We ran PET-MAD-S 1.6 (machine-learned potential) on Ga3AlNSb3 (space group Pm) and found that its heat of formation is -0.10 eV/atom. When LuRhH6 (space group R-3m) is calculated with r²SCAN, the heat of formation is -0.40 eV/atom. We ran PET-MAD-S 1.6 (machine-learned potential) on Zn3NF3 (space group Pm-3m, No. 221) and found that its heat of formation is -1.65 eV/atom. We ran TPSS on MoCrB2 (space group Amm2, No. 38) (remark: doubtful: it includes the strain energy of another functional's geometry) and found that its heat of formation is -0.50 eV/atom. When Pd2CuIn (space group P4/mmm, No. 123) is calculated with LDA, the heat of formation is -0.41 eV/atom. When Sr3Sc4O9 (space group R-3m, No. 166) is calculated with r²SCAN, the heat of formation is -3.51 eV/atom. When In4GaAlP6 (space group P3m1) is calculated with BLYP (remark: doubtful: it includes the strain energy of another functional's geometry), the heat of formation is -0.35 eV/atom. We ran r²SCAN on MgCd3SeTe3 (space group Pm, No. 6) and found that its heat of formation is -0.74 eV/atom.